DFT results

Compound	Symmetry	Method	d ln M/d ln V	Inverse volume compressibility [GPa]
Ba₂NiRuO₆	R3̄m	r2SCAN+U	0.00	119